Within r2SCAN+rVV10, Ac(NO3)(OH)2 [P21] is found to have a density of 5.31 g/cm³. Fe2 V1 Zn1 [Fm-3m, No. 225] was studied in r2SCAN, where its density equals 7.47 g/cm³. Al1 Au4 Sn1 Zn2 [R-3m, No. 166] was studied in r2SCAN (remark: elastically unstable), where its density equals 12.3 g/cm³. Within r2SCAN, La1 Rh1 Sn2 [Cmcm, No. 63] is found to have a density of 7.99 g/cm³. La1 Ni2 Sb2 [P4/nmm, No. 129] was studied in r2SCAN, where its density equals 8.20 g/cm³. Within r2SCAN, YCu2F8 [I422] is found to have a density of 4.24 g/cm³. Ag7Se2S2 [Cm] was studied in r2SCAN, where its density equals 6.97 g/cm³. Au4 Ga3 Sn1 [Pmm2, No. 25] was studied in r2SCAN, where its density equals 12.2 g/cm³.